1. one added water molecule (whole or as two hydroxyls) in amorphous InGaZnO4 of low density (5.24 g/cm³), Fermi level at the conduction band minimum, against water vapour: HISS (remark: a learned potential made the glass; not checked against measurements, and a related check on crystals missed; without dispersion) standard deviation over sites beside voids of the formation energy (charge 0, as two hydroxyls) 0.21 eV, standard deviation over sites beside voids of the formation energy (charge 0, as a whole molecule) 0.24 eV